First-principles data

ωB97M-V//r2SCAN+rVV10 gives the reaction Al(CO)* + CO(g) → Al(CO)2* at a top Al atom (originally bonded to 5 F) on α-AlF₃(011̄2) at its fivefold-coordinated site (1.92 nm² surface cell) (remark: not checked against measurements; a state may be metastable) a reaction energy of the ligand's uptake of 1.88 eV. ωB97M-V//r2SCAN+rVV10 predicts that the reaction Al(NMe2)* + F* + Ga(NMe2)3(g) → Al(NMe2)2* + GaF(NMe2)2(g) at a top Al atom (originally bonded to 3 O and 3 F) on F-terminated α-Al₂O₃(0001) (15.3 F/nm²) (1.37 nm² surface cell) (remark: not checked against measurements; a state may be metastable) has a reaction energy of the ligand's uptake of 1.86 eV. HSE06-D3(BJ)//r2SCAN+rVV10 predicts that the reaction In(OCH3)2* + CH3OH(g) → In(OCH3)3* + H* (on O) at a top In atom (originally bonded to 5 O) on clean bixbyite In₂O₃(111) (1.78 nm² surface cell) (remark: not checked against measurements; a state may be metastable) has a reaction energy of the ligand's uptake of -0.86 eV. r2SCAN+rVV10 predicts that the reaction Ni* + DME(g) → Ni(DME)* (DME = 1,2-dimethoxyethane) at a top Ni atom (originally bonded to 5 Cl) on NiCl₂ (101̄4) surface (1.44 nm² surface cell) (remark: not checked against measurements) has a reaction energy of the ligand's uptake of -1.24 eV. RPBE//r2SCAN+rVV10 predicts that the reaction Hf(hfac)2* + Cl* + Hhfac(g) → Hf(hfac)3* + HCl(g) at a top Hf atom (originally bonded to 4 O and 3 Cl) on Cl-terminated (1̄11) surface of monoclinic HfO₂ with 9.2 Cl atoms per nm² (1.31 nm² surface cell) (remark: not checked against measurements; a state may be metastable; crowded by its periodic images; includes the strain of a crowded layer; may include a rearrangement of the surface) has a reaction energy of the ligand's uptake of -0.47 eV. RPBE//r2SCAN+rVV10 gives the reaction Hf(OCH3)3* + F* + CH3OH(g) → Hf(OCH3)4* + HF(g) at a top Hf atom (originally bonded to 6 F) on HfF4(100) (1.52 nm² cell) (remark: not checked against measurements; a state may be metastable) a reaction energy of the ligand's uptake of 0.87 eV. rev-vdW-DF2//r2SCAN+rVV10 predicts that the reaction La* + F* + CH3SH(g) → La(SCH3)* + HF(g) at a top La atom (originally bonded to 9 F) on LaF₃ (0001) surface (1.33 nm² surface cell) (remark: not checked against measurements) has a reaction energy of the ligand's uptake of 0.68 eV. r2SCAN+rVV10 predicts that the reaction Zr(CH3)* + F* + CH4(g) → Zr(CH3)2* + HF(g) at a top Zr atom (originally bonded to 6 F) on amorphous ZrF₄ model (1.39 nm² surface cell) (remark: not checked against measurements; one site of one small amorphous model) has a reaction energy of the ligand's uptake of 2.44 eV.